formula & case & method & remark & result \\
\hline
pristine Cu(111) & ordered monolayer of the amine C8H19N (R-NH2 → RNH2*, R = octyl), surface density 4.55 molecules per nm², 1 in each cell & rev-vdW-DF2 & - & number of gauche dihedrals in the tail chains 0 per cell; mean number of adsorbate–substrate bonds 1 per molecule; N(molecule)–Cu(surface) bond length 2.19 angstrom \\
bare Au(111) & ordered monolayer of the carboxylic acid C13H26O2 (R-COOH → RCOO* + ½ H2, R = dodecyl), 5.49 molecules per nm², 2 per cell & rev-vdW-DF2 & without the herringbone reconstruction & number of gauche dihedrals in the tail chains 0 per cell; mean number of adsorbate–substrate bonds 2 per molecule; average distance from the adsorbate's O to the surface Au atoms it is bonded to 2.23 angstrom \\
bare anatase TiO2(101) & ordered monolayer of the phosphonic acid C12H27O3P (R-PO(OH)2 → RPO3H* + H*, R = dodecyl, H* on a surface anion), 5.17 molecules per nm², 2 per cell & rev-vdW-DF2 & protons moved, so the layer isn't quite the equation's product & number of gauche dihedrals in the tail chains 0 per cell; mean number of adsorbate–substrate bonds 1 per molecule; average distance from the adsorbate's O to the surface Ti atoms it is bonded to 2.06 angstrom \\
pristine Mo(110) & ordered monolayer of the phosphonic acid C12H24F3O3P (R-PO(OH)2 → RPO3H* + ½ H2, R = 12,12,12-trifluorododecyl), surface density 4.77 molecules per nm², 1 in each cell & rev-vdW-DF2 & - & number of gauche dihedrals in the tail chains 0 per cell; mean number of adsorbate–substrate bonds 3 per molecule; average distance from the adsorbate's O to the surface Mo atoms it is bonded to 2.27 angstrom \\
pristine W(110) & ordered monolayer of the phosphonic acid C18H39O3P (R-PO(OH)2 → RPO3* + H2, R = octadecyl), surface density 3.54 molecules per nm², 1 in each cell & rev-vdW-DF2 & - & number of gauche dihedrals in the tail chains 0 per cell; mean number of adsorbate–substrate bonds 3 per molecule; average distance from the adsorbate's O to the surface W atoms it is bonded to 2.07 angstrom \\
adsorbate-free α-Al$_2$O$_3$(0001) & ordered monolayer of the phosphonic acid C4H11O3P (R-PO(OH)2 → RPO3H* + H*, R = butyl, H* on a surface anion), surface density 3.41 molecules per nm², 2 in each cell & rev-vdW-DF2 & protons moved, so the layer isn't quite the equation's product; includes a rearrangement of the surface & number of gauche dihedrals in the tail chains 0 per cell; mean number of adsorbate–substrate bonds 3 per molecule; average distance from the adsorbate's O to the surface Al atoms it is bonded to 1.88 angstrom \\
pristine Co(0001) & ordered monolayer of the phosphonic acid C4H11O3P (R-PO(OH)2 → RPO3* + H2, R = butyl), surface density 4.76 molecules per nm², 1 in each cell & rev-vdW-DF2 & - & number of gauche dihedrals in the tail chains 0 per cell; mean number of adsorbate–substrate bonds 6 per molecule; average distance from the adsorbate's O to the surface Co atoms it is bonded to 2.10 angstrom \\